Computed values

With HSE06-D3(BJ)//r2SCAN+rVV10 with a CCSD(T) cluster correction, we obtain for the etch step (*O)2(*S)SiF + H(g) → (*O)2SiHF + *S• (H• breaking the Si-S back bond, from the Si side; S in place of one of the site's O neighbours) on (101)-oriented α-cristobalite SiO2 with 4.9 single surface silanol groups per square nanometer (simulation box with 1.63 nm² in-plane area) (remark: this method missed its lab check on barriers; a lower path may exist; semilocal DFT tends to lower or remove radicals' barriers) an intrinsic activation barrier (referenced to the adsorbed reactants) of 0.54 eV, a barrier height relative to the separated reactants of 0.54 eV, a reverse barrier of 0.22 eV and an overall energy barrier (largest rise from any state to a later one) of 0.54 eV. With r2SCAN+rVV10, we obtain for the etch step (*Ge)2(*GeBr)GeBr + H(g) → (*Ge)(*GeBr)GeHBr + *Ge• (H• breaking the Ge-Ge back bond) on Ge(100)-(2×1), with one Br on each dimer atom (1.28 nm² cell) (remark: this method missed its lab check on barriers; for an etchant aimed at that atom, though a free one may go elsewhere; no saddle was found; semilocal DFT tends to lower or remove radicals' barriers; the barrier from the intact adsorbed state is unknown) a reaction barrier relative to the initial structure of the pathway of 0.00 eV.